Simulation summary

DFT (r2SCAN) predicts that tetragonal Zr-Al compound Zr$_{3}$Al (I4/mmm) has a magnetization M of 0.00 μB per atom.

DFT (r2SCAN) gives the (102) surface of tetragonal ZnSrPF (P4/nmm) a VBM depth below vacuum of 3.65 eV.

r2SCAN+rVV10 with the gap of HSE06, with independent particles gives chalcopyrite copper indium telluride a thin-film extinction coefficient (k) at λ = 365 nm of 1.16 and a refractive index n of the film at 365 nm of 3.03.

r2SCAN+rVV10 gives BiPtSe (P213) a volume per atom of 22.6 A^3/atom.